First-principles data

r²SCAN predicts that Ca2LaY (P4mm) has a ratio of absorption cross-section to particle volume for a small sphere suspended in water at wavelengths of 400 to 700 nm of 33 μm²/μm³ and a ratio of absorption cross-section to particle volume for a small sphere suspended in water at wavelengths of 700 to 1350 nm of 5.7 μm²/μm³.
r²SCAN predicts that Y2MgPt2 (P4/mbm) has a ratio of absorption cross-section to particle volume for a small sphere suspended in water at wavelengths of 400 to 700 nm of 21 μm²/μm³ and a ratio of absorption cross-section to particle volume for a small sphere suspended in water at wavelengths of 700 to 1350 nm of 5.2 μm²/μm³.